Simulation summary

Crystal; Case; Functional; Remark; Activation energy Ea (reference: reactants adsorbed separately) [eV]
reaction Ir(cod)(Cp)* + O* → Ir(cyclo[CCHCHCHCH])(cod)* + OH* on Ir(211); cod: 1,5-cyclooctadiene; rev-vdW-DF2; "this method missed its lab check; an adsorbate's ring lies on the surface, and has nearly left its metal; the barrier may be far too high, as the path may not begin at the reactant's lowest pose"; 1.58